Simulation summary

| compound | case | functional | remark | stable charge across the gap of amorphous InGaZnO4 [e] |
|---|---|---|---|---|
| Sn on Ga's site with added H near the interface of amorphous SiO₂ on amorphous InGaZnO₄ (model 2) | 6.3 Å into the a-InGaZnO₄ from interface 1 | DFT (r2SCAN) | one site in one model; shallow levels aren't counted | 2 |